First-principles data

Crystal & Space group & Functional & Remark & Excess enthalpy over a mechanical mixture of P63/mmc Nb2IrAl3 and P63/mmc Nb2RhAl3 [meV per atom] \\
\hline
Nb-Ir-Rh-Al compound Nb4IrRhAl6 & P-3m1, #164 & SCAN & doubtful: it includes the strain energy of another functional's geometry & 0.298 \\